{"formula": "orthorhombic Pt₃ZnO₆", "sg": "Cmmm, No. 65", "case": "Hᵢ⁰ defect, 30-atom cell, μi = μi(pure element)", "xc": "DFT (PBEsol)", "defect formation energy [eV]": 0.4}
{"formula": "trigonal Hg₆SeTe₅", "sg": "P3m1, No. 156", "case": "Seᵢ⁰ defect, 36-atom cell, μi = μi(pure element)", "xc": "DFT (PBEsol)", "defect formation energy [eV]": 0.7}
{"formula": "rhombohedral Ge₂Si₃C₅", "sg": "R3m, No. 160", "case": "V(C)⁰ defect (site 2 of 5), 40-atom cell, μi = μi(pure element)", "xc": "DFT (PBEsol)", "defect formation energy [eV]": 2.7}
{"formula": "rhombohedral silver tin diselenide (AgSnSe₂)", "sg": "R3̄m, No. 166", "case": "V(Sn)⁰ defect, 28-atom cell, μi = μi(pure element)", "xc": "DFT (PBE)", "defect formation energy [eV]": 1.5}
{"formula": "trigonal Ca₃Ag₃PAs₂", "sg": "P3, No. 143", "case": "V(As)⁰ defect (next to 3 Ag and 6 Ca), 27-atom cell, μi = μi(pure element)", "xc": "DFT (PBEsol)", "defect formation energy [eV]": 3.4}
{"formula": "cubic Co₃NiSi₈", "sg": "Pm3̄m, No. 221", "case": "Si(Co)⁰ defect, 24-atom cell, μi = μi(pure element)", "xc": "DFT-LDA", "defect formation energy [eV]": 3.3}
{"formula": "orthorhombic Si₂CGe", "sg": "Pmm2, No. 25", "case": "V(Si)⁰ defect (next to 2 C), 32-atom cell, μi = μi(pure element)", "xc": "PET-OMat-S (machine-learned potential)", "defect formation energy [eV]": 1.6}
{"formula": "monoclinic HfTi₂GeO₈", "sg": "P2/m, No. 10", "case": "V(O)⁰ defect (next to 1 Hf and 2 Ti), 24-atom cell, μi = μi(pure element)", "xc": "SevenNet-l3i5 (machine-learned potential)", "defect formation energy [eV]": 5.2}
{"formula": "rhombohedral Sc₄O₃S₃", "sg": "R32, No. 155", "case": "Scᵢ⁰ defect, 30-atom cell, μi = μi(pure element)", "xc": "r2SCAN meta-GGA", "defect formation energy [eV]": -0.1}
{"formula": "hexagonal MoSSe", "sg": "P6̄m2, No. 187", "case": "S(Mo)⁰ defect (next to 6 Se), 24-atom cell, μi = μi(pure element)", "xc": "rVV10", "defect formation energy [eV]": 4.7}
{"formula": "In2TeSe", "sg": "P1", "case": "neutral Te vacancy (site 2 of 4), 32-atom cell, from the pure elements", "xc": "PET-OMat-S (machine-learned potential)", "remark": "doubtful: it includes the strain energy of another functional's geometry", "defect formation energy [eV]": 1.1}
{"formula": "tetragonal vanadium(II) fluoride (VF₂)", "sg": "P4₂/mnm, No. 136", "case": "Hᵢ⁰ defect, F-rich chemical potentials, 24 atoms per supercell, biaxial ε∥ = +0.5% in (001)", "xc": "DFT (PBEsol)", "defect formation energy [eV]": 0.9}